Computed values

When YCBr [C2/m, monoclinic] is calculated with r2SCAN+D4, the Young's modulus is 41 GPa.
We ran optB86b-vdW on indium monofluoride (InF) [R3m, rhombohedral] and found that its magnetic moment is 0.00 μB/atom.
When Nb3Ir4In2Sb3 [P-43m, cubic] is calculated with r2SCAN+rVV10, the theoretical least direct gap is 0.52 eV.
We ran r²SCAN on zinc metagermanate (ZnGeO3) [Pca2_1, orthorhombic] and found that its density is 6.59 g/cm³, its energy above competing phases is 93 meV/atom and its cohesive energy is 4.45 eV/atom.